Computed values

At the DD-r2SCANH level, a cadmium dopant on a thallium site (site 1 of 4) in Tl4SiS4 [Cc] (on 1 of 16 sublattice sites) shows a theoretical gap between filled and empty levels of 1.244 eV, a net spin moment of the cell of 1 μB and a largest spin moment on one atom of 0.163 μB.
According to PBEsol, a neutral vacancy on the sulfur sublattice (next to 3 Sn) in HfSn3S6Se2 [C2/m] (supercell size: 24 atoms) has a theoretical gap between filled and empty levels of 0.000 eV.
According to PBEsol+U, Na2UF6 [P321] has a theoretical gap between filled and empty levels of 3.490 eV.
According to BLYP, Ir substituting for W in hexagonal WSi2 [P6222] (1 in 9) has a theoretical gap between filled and empty levels of 0.000 eV.
At the OFR2 level, a phosphorus dopant on a tellurium site (site 1 of 2) in Cd4HgS3Te2 [Cm] (on 1 of 6 sublattice sites) shows a theoretical gap between filled and empty levels of 0.000 eV.
At the TM level, In7GaP4As4 [R3m] shows a theoretical gap between filled and empty levels of 0.134 eV.
According to HSEsol, a rhodium dopant on a tin site in SrSnO3 [Imma] (12.5% Rh doping) has a theoretical gap between filled and empty levels of 1.723 eV, a net spin moment of the cell of 1 μB and a largest spin moment on one atom of 0.643 μB.
At the PBEsol level, a neutral P vacancy (site 1 of 2) in B4P3Sb [Amm2] (64-atom cell) shows a theoretical gap between filled and empty levels of 0.000 eV.
At the r2SCAN-L level, AgIn2AsS2 [I-4m2] shows a theoretical gap between filled and empty levels of 0.130 eV.
According to HSE06, an antimony dopant on a cadmium site in CdB2GeO6 [R-3] (on 1 of 4 sublattice sites) has a theoretical gap between filled and empty levels of 0.000 eV.
According to GAM, a lead dopant on an indium site (site 1 of 2) in In4GaAl3Sb8 [R3m] (on 1 of 8 sublattice sites) has a theoretical gap between filled and empty levels of 0.000 eV.
At the RS-DDH level, a neutral Cl interstitial in Cs2IrOCl5 [Cmcm] (36-atom cell) shows a theoretical gap between filled and empty levels of 2.958 eV, a net spin moment of the cell of 7 μB and a largest spin moment on one atom of 0.863 μB.